Simulation summary

Q: What does transition-state theory on r2SCAN+rVV10 give for a single Sn adatom on Cu(100) (remark: this method missed its lab check on barriers; the prefactor is assumed, and may be tenfold off)?
A: The single-path rate of place exchange between adatom and surface atom at 25 °C is 0.0051 s⁻¹, the single-path rate of place exchange between adatom and surface atom at 100 °C is 4.5 s⁻¹, the single-path rate of place exchange between adatom and surface atom at 250 °C is 10000 s⁻¹ and the single-path rate of place exchange between adatom and surface atom at 400 °C is 760000 s⁻¹.